With HSE06, we obtain for interstitial B in monoclinic HfO2 (P21/c) (net spin 0 μB at charge +3 and 1 μB at charge +2, in a metastable form at charge +2) (remark: one charge is never the lowest (negative U); such energies were too low in their lab check) a vertical photoionization energy (electron release from charge +2) of 1.85 eV.